* NaTlO2 [R-3m]: HSE06 formation energy per atom -1.0 eV per atom
* K2Li2CuGaSe4 [Ibam]: HSE06 formation energy per atom -1.1 eV per atom
* SeO2 [P41212]: r2SCAN+rVV10 formation energy per atom -0.7 eV per atom [experiment: SeO2 (P42/mbc): formation enthalpy -225.4 kJ/mol (298 K)]
* SnGe2 [Pmma]: r2SCAN formation energy per atom 0.1 eV per atom
* Ca2OSe [Pmmm]: HSEsol formation energy per atom -2.6 eV per atom
* LiAsTeO6 [R3]: r2SCAN+rVV10 formation energy per atom -1.3 eV per atom
* Ti19GeS36 [P-3m1]: r2SCAN formation energy per atom -1.5 eV per atom
* MgBeSn2As4 [I-4]: r2SCAN+rVV10 formation energy per atom -0.3 eV per atom